Calculated properties

AlIn4N3Sb2 (Imm2) by DFT (r2SCAN) (remark: without LO-TO splitting) => top optical phonon 626 cm-1
AsBGaSb (P3m1) by DFT (r2SCAN) (remark: without LO-TO splitting) => top optical phonon 634 cm-1
Sc2SeTe2 (R-3m), sheared by +2.25% between the [1-100] and [11-20] axes by DFT-LDA (remark: without LO-TO splitting) => top optical phonon 251 cm-1
GeTiV (I4/mmm), +0.5% strain applied along the [100] axis by DFT (r2SCAN) (remark: without LO-TO splitting) => top optical phonon 322 cm-1
Al4InP3Se3 (Pmm2), cell parameters taken from Al4GaP3Se3 by DFT (PBEsol) (remark: without LO-TO splitting) => top optical phonon 472 cm-1
AlIr2Si (Fm-3m) by rev-vdW-DF2 (remark: without LO-TO splitting) => top optical phonon 326 cm-1
Al2In3P2Sb3 (R3m) by PET-OMat-S (machine-learned potential) (remark: without LO-TO splitting) => top optical phonon 398 cm-1
Si2CGe (P-4m2) by DFT (PBEsol) (remark: without LO-TO splitting) => top optical phonon 629 cm-1
MoNb2Zn (P4/mmm), -2.25% strain applied along the [110] axis by BEEF-vdW (remark: without LO-TO splitting) => top optical phonon 246 cm-1
Zr3B4 (Immm) by PET-OMAD-S (machine-learned potential) (remark: without LO-TO splitting) => top optical phonon 675 cm-1
Zr3Mo2 (R-3m) by DFT (PBEsol) (remark: without LO-TO splitting) => top optical phonon 210 cm-1
C6GeSi3 (Cm), P = 10 GPa by DFT (PBEsol) (remark: without LO-TO splitting) => top optical phonon 1116 cm-1